Within SOGGA, triclinic CaCuAuSn2 (P1) (remark: doubtful: it includes the strain energy of another functional's geometry) is found to have an energy per atom referenced to the P2/c atomic arrangement of 2.062 meV/atom.